compound; symmetry; functional; remark; total magnetic moment per atom [μB/atom]
CsK2AuO2; Pnnm; DFT-r2SCAN; -; 0.00
cubic PtGe2 (platinum digermanide); Fm-3m; DFT-PBEsol; -; 0.00
monoclinic PdPtSBr2; Cm; r²SCAN+rVV10; -; 0.00
triclinic Si3Cl4F4; P1; r²SCAN+rVV10; -; 0.00
tetragonal CaPd2Al2; I4/mmm; DFT-PBEsol; -; 0.00
monoclinic Ga2Al3SiSb4; C2; DFT-r2SCAN; -; 0.00
cubic Ce3Te4; I-43d; DFT-r2SCAN; -; 0.57
monoclinic Cs2MgH4; C2/m; DFT-r2SCAN; -; 0.00
hexagonal YRh3B2; P6/mmm; r²SCAN+rVV10; -; 0.00
orthorhombic KSmHf2O6; Pmn2_1; DFT-r2SCAN; 4f moments left out; 0.00
tetragonal Li3CuCl4; I4/mcm; r²SCAN+rVV10; -; 0.00
MgZnCl4; I-4; rev-vdW-DF2; -; 0.00
KTaWN4; I-4; DFT-HSE06; -; 0.00
orthorhombic LiSrAs; Pnma; r²SCAN+rVV10; -; 0.00
Pa2Re3Al9; Cmcm; DFT-r2SCAN; -; 0.00
monoclinic Li2BiAuSe3; Cc; r²SCAN+rVV10; -; 0.00